Compound; System; Method; Remark; Result
gaseous OsS2; name: osmium disulfide; CCSD(T)//ωB97X-D3(BJ); not checked against measurements; "vertical ionization potential 8.63 eV; AEA 2.93 eV"
gaseous ZrO(OH)2; name: dihydroxooxozirconium; ωB97M-V//ωB97X-D3(BJ); not checked against measurements; "vertical ionization potential 10.51 eV; adiabatic ionization energy 9.34 eV; electron affinity (vertical) 0.83 eV; AEA 1.00 eV; vertical detachment energy of the anion 1.14 eV"
gaseous Zr(NMe2)(OH)2; name: (dimethylamido)dihydroxozirconium; ωB97M-V//ωB97X-D3(BJ); not checked against measurements; "vertical ionization potential 5.96 eV; adiabatic ionization energy 5.85 eV; electron affinity (vertical) 0.05 eV"
gaseous ClF5; name: chlorine pentafluoride; B2GP-PLYP-D3(BJ)//ωB97X-D3(BJ); not checked against measurements; "vertical ionization potential 13.48 eV; adiabatic ionization energy 12.74 eV; electron affinity (vertical) 1.29 eV; AEA 4.10 eV; vertical detachment energy of the anion 6.56 eV"
gaseous Sn(O)Me; name: methyloxotin; PBE0-D3(BJ)//ωB97X-D3(BJ); not checked against measurements; "vertical ionization potential 8.84 eV; adiabatic ionization energy (rearranged cation) 5.40 eV; electron affinity (vertical) 1.99 eV; AEA 2.09 eV; vertical detachment energy of the anion 2.10 eV"
gaseous PCl2; name: phosphorus dichloride; PBE0-D3(BJ)//ωB97X-D3(BJ); not checked against measurements; "vertical ionization potential 8.86 eV; adiabatic ionization energy 8.70 eV; electron affinity (vertical) 1.25 eV; AEA 1.48 eV; vertical detachment energy of the anion 1.67 eV"
gaseous SiHFClI; name: chlorofluoroiodosilane; B2GP-PLYP-D3(BJ)//ωB97X-D3(BJ); -; "vertical ionization potential 10.20 eV; adiabatic ionization energy 9.82 eV"
gaseous BrF3; name: bromine trifluoride; ωB97M-V//ωB97X-D3(BJ); not checked against measurements; "vertical ionization potential 12.28 eV; adiabatic ionization energy 11.99 eV; electron affinity (vertical) 1.48 eV; AEA 3.30 eV"
gaseous SiHMeCl2; name: dichloro(methyl)silane; CCSD(T)//ωB97X-D3(BJ); not checked against measurements; "vertical ionization potential 11.38 eV; adiabatic ionization energy 10.63 eV"
gaseous SiH(vinyl); name: hydrido(vinyl)silicon; ωB97M-V//ωB97X-D3(BJ); not checked against measurements; "vertical ionization potential 8.66 eV; adiabatic ionization energy 8.23 eV; electron affinity (vertical) 0.78 eV; AEA 0.89 eV; vertical detachment energy of the anion 0.92 eV"
gaseous CoHCl2; name: dichlorohydridocobalt; B2GP-PLYP-D3(BJ)//ωB97X-D3(BJ); "not checked against measurements; spin-contaminated"; "vertical ionization potential 10.26 eV; adiabatic ionization energy (rearranged cation) 7.89 eV; electron affinity (vertical) 2.77 eV; AEA 3.53 eV"
gaseous Ir(CO)(PF3); name: carbonyl(trifluorophosphine)iridium; CCSD(T)//ωB97X-D3(BJ); not checked against measurements; "vertical ionization potential 8.57 eV; AEA 2.33 eV; vertical detachment energy of the anion 3.20 eV"
gaseous V(OH)2; name: dihydroxovanadium; CCSD(T)//ωB97X-D3(BJ); not checked against measurements; "vertical ionization potential 7.84 eV; adiabatic ionization energy 7.66 eV; electron affinity (vertical) 0.18 eV"
gaseous AlEt2; name: diethylaluminium; r2SCAN-D4//ωB97X-D3(BJ); not checked against measurements; "vertical ionization potential 6.90 eV; electron affinity (vertical) 0.55 eV; AEA 0.84 eV; vertical detachment energy of the anion 1.04 eV"
gaseous AlMe(SH); name: methyl(sulfanyl)aluminium; CCSD(T)//ωB97X-D3(BJ); not checked against measurements; "vertical ionization potential 7.51 eV; adiabatic ionization energy 6.70 eV; electron affinity (vertical) 1.11 eV; AEA 1.49 eV; vertical detachment energy of the anion 1.79 eV"
gaseous Al(MeCp)Me; name: methyl(methylcyclopentadienyl)aluminium; ωB97M-V//ωB97X-D3(BJ); not checked against measurements; "vertical ionization potential 5.90 eV; adiabatic ionization energy 4.81 eV; electron affinity (vertical) 0.29 eV; adiabatic electron affinity EA_ad (anion undergoes rearrangement) 1.09 eV; anion VDE (rearranged anion structure) 2.04 eV"
gaseous ReMe3; name: trimethylrhenium; PBE0-D3(BJ)//ωB97X-D3(BJ); -; vertical ionization potential 6.39 eV
gaseous Bi(vinyl); name: vinylbismuth; PBE0-D3(BJ)//ωB97X-D3(BJ); not checked against measurements; "vertical ionization potential 7.48 eV; adiabatic ionization energy 7.47 eV; electron affinity (vertical) 1.10 eV; AEA 1.17 eV; vertical detachment energy of the anion 1.16 eV"
gaseous GaCl2(NH3); name: amminedichlorogallium; CCSD(T)//ωB97X-D3(BJ); not checked against measurements; "vertical ionization potential 7.98 eV; adiabatic ionization energy 6.62 eV; electron affinity (vertical) 1.45 eV; EA_ad (anion is a loosely bound fragment complex) 2.42 eV; vertical detachment energy of the anion (weakly bound fragments) 4.01 eV"
gaseous XeF3; name: xenon trifluoride; r2SCAN-D4//ωB97X-D3(BJ); not checked against measurements; "vertical ionization potential 11.87 eV; adiabatic ionization energy 10.86 eV; electron affinity (vertical) 3.38 eV; AEA 3.99 eV; vertical detachment energy of the anion 4.23 eV"
gaseous SbEt; name: ethylantimony; CCSD(T)//ωB97X-D3(BJ); not checked against measurements; "vertical ionization potential 7.91 eV; adiabatic ionization energy 7.85 eV; electron affinity (vertical) 0.98 eV; AEA 1.05 eV; vertical detachment energy of the anion 1.02 eV"
gaseous Cr(OH); name: hydroxochromium; B2GP-PLYP-D3(BJ)//ωB97X-D3(BJ); not checked against measurements; "vertical ionization potential 7.56 eV; adiabatic ionization energy 7.47 eV; electron affinity (vertical) 0.67 eV; AEA 0.70 eV; vertical detachment energy of the anion 0.73 eV"
gaseous SiOF(OH); name: fluoro(hydroxo)oxosilicon; ωB97M-V//ωB97X-D3(BJ); not checked against measurements; "vertical ionization potential 11.54 eV; adiabatic ionization energy 10.90 eV; electron affinity (vertical) 0.15 eV; AEA 0.98 eV; vertical detachment energy of the anion 2.27 eV"
gaseous AlF2Br; name: bromodifluoroaluminium; B2GP-PLYP-D3(BJ)//ωB97X-D3(BJ); -; "vertical ionization potential 11.77 eV; adiabatic ionization energy 11.24 eV"